DFT results

La₃Pd [Pnma] by r²SCAN => electron occupation of the 5d subshell per lanthanum atom 2.2, EF-referenced center of mass of the occupied La 5d partial DOS -1.20 eV, electron occupation of the 4f subshell per lanthanum atom 0.1, EF-referenced center of mass of the occupied La 4f partial DOS -1.36 eV, electron occupation of the 4d subshell per palladium atom 9.1, EF-referenced center of mass of the occupied Pd 4d partial DOS -3.59 eV